DFT results

triclinic BaSrLaBiO6 (P-1, no. 2) by r²SCAN with spin–orbit coupling → spin splitting of the valence band 0.00 meV, VB spin-splitting coefficient α 0.00 eV Å, energy separation of the spin-split conduction bands 0.00 meV, k-linear conduction-band spin-splitting coefficient 0.00 eV Å